Calculated properties

thermal ALD of Al3Ti on Al-terminated Al3Ti(110) from TiF4, then AlH3(N(CH3)3), doses: 10 Pa for 2 s then 100 Pa for 10 s, with 5 s purges | a mean-field microkinetic model on RPBE//rev-vdW-DF2 (worse than guessing on published processes) (remark: this model missed its lab check; some by-products' volatility is assumed; saturation is unsure, as dense layers rebuild the surface; the cycles deposit an excess of the co-reactant's metal; the co-reactant alone keeps depositing its own metal) | net Al growth per cycle (100 °C): 320000 atoms/nm² | net Ti growth per cycle (100 °C): 0.00 atoms/nm²